DFT results

[r2SCAN+rVV10//rev-vdW-DF2] Ir(C2H4)2Cp adsorbed on Ir(100) (remark: the same calculation in rev-vdW-DF2 missed its lab check): formation energy (against Ir(C2H4)2Cp(g)) = -2.00 eV, formation energy (against Ir(s), CH4(g) and H2(g)) = 9.94 eV